DFT results

Nb4AlC2P (P-6m2) was studied in v2-sregTM, where its N(E) within ~0.4 eV of EF equals 0.381 states/eV per atom.
Within OFR2, Pd3InSn2 (C2/m) is found to have a N(E) within ~0.4 eV of EF of 0.453 states/eV per atom.
Within DFT-PBEsol, neutral antisite Co on the Ni sublattice (Co_Ni) in hexagonal NiCoLa (P-6m2, hexagonal) (supercell of 24 atoms) is found to have a N(E) within ~0.4 eV of EF of 1.083 states/eV per atom, a near-EF spin polarization of -10.25 %, a total magnetic moment per cell of 1.798 μB and a maximum local spin moment of 0.998 μB.
Within optB88-vdW, B incorporated on the C sublattice (B_C) in hexagonal Cr5Ge3C (P6_3/mcm, hexagonal) (dopant: B, 25%) is found to have a N(E) within ~0.4 eV of EF of 0.964 states/eV per atom, a near-EF spin polarization of -1.17 %, a total magnetic moment per cell of 12.6 μB and a maximum local spin moment of 0.747 μB.